At the MS-PBEl level, Cs2GeCl4Br2 (I4/mmm) shows an electron effective mass m* of 0.84 m_0. According to MVS, Li2NaInI4 (P2/m) has an electron effective mass m* of 0.42 m_0. According to r2SCAN meta-GGA, In2 N3 Sc1 (#71) has an electron effective mass m* of 0.15 m_0. At the HSE06 hybrid DFT level, Cd1 Cs1 I6 Sc1 (#149) shows an electron effective mass m* of 0.91 m_0. At the r2SCAN+D3(BJ)-ATM level, Ag1 Ge1 O5 Ta1 (#15) shows an electron effective mass m* of 0.56 m_0. According to DFT (PBEsol), Ba2 Li2 S2 Se3 Zr1 (#12) has an electron effective mass m* of 0.49 m_0. At the r2SCAN+D3(BJ) level, Al2 Cl2 S1 Se1 (#2) (remark: doubtful) shows an electron effective mass m* of 0.47 m_0. According to HLE17, SnPb3O6 (R3) has an electron effective mass m* of 1.80 m_0. At the DFT-LDA level, Bi1 Ca2 O6 Sb1 (#146) shows an electron effective mass m* of 0.70 m_0. According to r2SCAN+rVV10, Lu3CuAg2O6 (C2/m) has an electron effective mass m* of 0.57 m_0. According to rVV10, ordered Rb2S0.5Se0.5 (#166) has an electron effective mass m* of 0.30 m_0. According to DFT (PBEsol), SrPb2SnTe4 (P2/m) (remark: doubtful) has an electron effective mass m* of 0.12 m_0. At the WC level, Br1 I1 O1 Sr2 (#46) shows an electron effective mass m* of 0.31 m_0. According to r2SCAN meta-GGA, Bi1 O1 S2 Sc1 (#46) (remark: doubtful) has an electron effective mass m* of 0.35 m_0. According to HSE06 hybrid DFT, ordered ZnS0.6Te0.4 (#44) has an electron effective mass m* of 0.16 m_0. According to TASK, Li1 Te2 Y1 (#141) has an electron effective mass m* of 0.35 m_0. According to r2SCAN meta-GGA, ordered ZnGe0.5Si0.5N2 (#121) has an electron effective mass m* of 0.26 m_0. According to r2SCAN+D4, Al1 Cd1 Na1 S1 Se3 Zn1 (#1) has an electron effective mass m* of 0.19 m_0. According to GAM, Pb4 S1 Se4 Sr1 (#71) (remark: doubtful) has an electron effective mass m* of 0.39 m_0. According to PBEsol+D3(BJ), Br1 H6 I1 S2 (#160) (remark: doubtful: it relaxed to a cell whose proportions differ from the given one's by over 8%) has an electron effective mass m* of 0.54 m_0. At the DFT (PBEsol) level, Ba2SbAsO6 (Fm-3m) shows an electron effective mass m* of 0.25 m_0. According to TASK, Bi1 Na1 O6 Ti2 (#25) (remark: doubtful) has an electron effective mass m* of 1.63 m_0. According to DFT (PBEsol), Ba1 S3 Sn2 (#164) has an electron effective mass m* of 0.22 m_0. According to vdW-DF2, NaIrSSe (R3m) has an electron effective mass m* of 0.29 m_0.